Calculations on Cs2CaTe2 (Ibam) with r²SCAN+rVV10 shifted to the HSE06 gap yield a zero-frequency electronic refractive index of 1.99, a high-frequency relative permittivity of 3.95, a n(589 nm) of 2.10, a double refraction at long wavelengths of 0.032, an optical birefringence at 589 nm of 0.047 and an Abbe number Vd of 12.

Calculations on iron tetraphosphide (C2/c) with r²SCAN shifted to the HSE06 gap yield a zero-frequency electronic refractive index of 3.62, a high-frequency relative permittivity of 13.1, a n(589 nm) of 4.12, a double refraction at long wavelengths of 0.223, an optical birefringence at 589 nm of 0.587 and a direct optical absorption onset E_onset at 1 μm⁻¹ of 2.29 eV.

With r²SCAN+rVV10 shifted to the HSE06 gap, we obtain for C18H12Cl3OP (P-1) a zero-frequency electronic refractive index of 1.82, a high-frequency relative permittivity of 3.33, a n(589 nm) of 1.87, a double refraction at long wavelengths of 0.115, an optical birefringence at 589 nm of 0.126 and an Abbe number Vd of 22.

Calculations on NiSi(BO3)2 (R-3) with r²SCAN+U shifted to the HSE06 gap yield a zero-frequency electronic refractive index of 1.78, a high-frequency relative permittivity of 3.17, a n(589 nm) of 1.80, a double refraction at long wavelengths of 0.067, an optical birefringence at 589 nm of 0.068 and an Abbe number Vd of 71.

With r²SCAN+rVV10 shifted to the HSE06 gap, we obtain for LiPtBr4 (P21/c) a zero-frequency electronic refractive index of 2.43, a high-frequency relative permittivity of 5.89, a n(589 nm) of 2.36, a double refraction at long wavelengths of 0.331, an optical birefringence at 589 nm of 0.866 and a direct optical absorption onset E_onset at 1 μm⁻¹ of 1.69 eV.

With r²SCAN+rVV10 shifted to the HSE06 gap, we obtain for KCuTe (P-6m2) a zero-frequency electronic refractive index of 2.47, a high-frequency relative permittivity of 6.12, a n(589 nm) of 2.81, a double refraction at long wavelengths of 0.580, an optical birefringence at 589 nm of 0.914 and a direct optical absorption onset E_onset at 1 μm⁻¹ of 1.78 eV.

Calculations on CsNa2BN2 (I4/mmm) with r²SCAN shifted to the HSE06 gap yield a zero-frequency electronic refractive index of 1.87, a high-frequency relative permittivity of 3.49, a n(589 nm) of 1.92, a double refraction at long wavelengths of 0.144, an optical birefringence at 589 nm of 0.155 and an Abbe number Vd of 26.

With r²SCAN shifted to the HSE06 gap, we obtain for Cr4GeS8 (F-43m) a zero-frequency electronic refractive index of 3.20, a high-frequency relative permittivity of 10.2, a n(589 nm) of 3.32, a direct optical absorption onset E_onset at 1 μm⁻¹ of 0.86 eV, a theoretical absorption onset relative to the band gap of 0.02 eV and a direct optical absorption onset E_onset at 10 μm⁻¹ of 1.86 eV.

With r²SCAN shifted to the HSE06 gap, we obtain for RbCuH2F8 (C2/m) a zero-frequency electronic refractive index of 1.75, a high-frequency relative permittivity of 3.08, a n(589 nm) of 1.92, a double refraction at long wavelengths of 0.039, an optical birefringence at 589 nm of 0.087 and a direct optical absorption onset E_onset at 1 μm⁻¹ of 2.84 eV.

With r²SCAN+rVV10 shifted to the HSE06 gap, we obtain for KAlPo2 (I4/mcm) a zero-frequency electronic refractive index of 2.70, a high-frequency relative permittivity of 7.29, a n(589 nm) of 3.05, a double refraction at long wavelengths of 0.270, an optical birefringence at 589 nm of 0.365 and a direct optical absorption onset E_onset at 1 μm⁻¹ of 2.49 eV.

Calculations on silver selenate (Fddd) with r²SCAN shifted to the HSE06 gap yield a zero-frequency electronic refractive index of 1.93, a high-frequency relative permittivity of 3.71, a n(589 nm) of 1.99, a double refraction at long wavelengths of 0.021, an optical birefringence at 589 nm of 0.025 and a direct optical absorption onset E_onset at 1 μm⁻¹ of 2.78 eV.

With r²SCAN+rVV10 shifted to the HSE06 gap, we obtain for C14H12MnNO3 (P-1) a zero-frequency electronic refractive index of 1.86, a high-frequency relative permittivity of 3.46, a n(589 nm) of 1.92, a double refraction at long wavelengths of 0.134, an optical birefringence at 589 nm of 0.142 and an Abbe number Vd of 18.

With r²SCAN shifted to the HSE06 gap with spin–orbit coupling, we obtain for NaBa2NpO6 (C2/m) a zero-frequency electronic refractive index of 1.98, a high-frequency relative permittivity of 3.91, a n(589 nm) of 2.03, a double refraction at long wavelengths of 0.021, an optical birefringence at 589 nm of 0.022 and an Abbe number Vd of 20.

Calculations on InPO3 (P-42_1c) with r²SCAN+rVV10 shifted to the HSE06 gap yield a zero-frequency electronic refractive index of 1.98, a high-frequency relative permittivity of 3.91, a n(589 nm) of 2.08, a double refraction at long wavelengths of 0.024, an optical birefringence at 589 nm of 0.052 and an Abbe number Vd of 12.

Calculations on Sr2InRhO6 (P2_1/c) with r²SCAN shifted to the HSE06 gap yield a zero-frequency electronic refractive index of 2.64, a high-frequency relative permittivity of 7.00, a n(589 nm) of 2.72, a double refraction at long wavelengths of 0.124, an optical birefringence at 589 nm of 0.668 and a direct optical absorption onset E_onset at 1 μm⁻¹ of 1.52 eV.

Calculations on Fr3Pt2O4 (Cmcm) with r²SCAN shifted to the HSE06 gap yield a zero-frequency electronic refractive index of 2.80, a high-frequency relative permittivity of 7.85, a n(589 nm) of 1.46, a double refraction at long wavelengths of 1.774, an optical birefringence at 589 nm of 2.167 and a direct optical absorption onset E_onset at 1 μm⁻¹ of 1.05 eV.